Calculated properties

According to r²SCAN, the barium indium zirconium oxide Ba2InZrO6 (space group P4/mmm, tetragonal) has a λ at the reflectance dip of 680 nm and a reflectance at the local minimum of the reflection spectrum of 1 %.

At the r2SCAN+rVV10 level, Bi2InSe4 (space group R-3m) shows a λ at the reflectance dip of 580 nm and a reflectance at the local minimum of the reflection spectrum of 42 %.